First-principles data

GGA-PBEsol run on cubic BN, chlorine interstitial (Cl(i)), charge state +1 (remark: from a small supercell, whose images affect the defect strongly; rough, as an atom is too loosely held to be harmonic; rough, as its distortion may be an artifact of one k-point) finished: smallest eigenvalue of the on-site force-constant matrix of Cl = 17.9 eV/Å², Cl self-force constant in the principal direction of intermediate stiffness = 31.2 eV/Å², on-site force constant of Cl along the stiffest direction = 76.2 eV/Å²